DFT results

According to MACE-MPA-0 (machine-learned potential), La5Ga4Al in #123 (remark: without LO-TO splitting) has a highest zone-center phonon of 200 cm-1.
At the GGA-PBEsol level, YZrAs in I4/mmm (remark: without LO-TO splitting) shows a highest zone-center phonon of 239 cm-1.
At the GGA-PBEsol level, Ti3VC2Sb2 in #156 (remark: without LO-TO splitting) shows a highest zone-center phonon of 642 cm-1.
According to MEAM (force field), PdNi3 in #123 (remark: without LO-TO splitting) has a highest zone-center phonon of 290 cm-1.
According to GGA-PBEsol, ScAl2Si in #119 (remark: without LO-TO splitting) has a highest zone-center phonon of 362 cm-1.
At the PET-MAD-S 1.6 (machine-learned potential) level, TiTaNbRu3 in #99 (remark: without LO-TO splitting) shows a highest zone-center phonon of 237 cm-1.
According to MACE-MPA-0 (machine-learned potential), LaBiO4 in C2/c (remark: without LO-TO splitting) has a highest zone-center phonon of 568 cm-1.
According to SevenNet-0 (machine-learned potential), NaLiO2 in #194 (remark: without LO-TO splitting) has a highest zone-center phonon of 764 cm-1.
At the GGA-PBEsol level, La3PSe2 in C2/m (remark: without LO-TO splitting) shows a highest zone-center phonon of 263 cm-1.
At the GGA-PBEsol level, SnSi3C2Ge2 in Fmm2 (remark: without LO-TO splitting) shows a highest zone-center phonon of 761 cm-1.
At the EAM (force field) level, Zr2TiAu in P4/mmm (remark: without LO-TO splitting) shows a highest zone-center phonon of 231 cm-1.
According to PET-OMAD-S (machine-learned potential), MgLaPd4In2 in #166 (remark: without LO-TO splitting) has a highest zone-center phonon of 306 cm-1.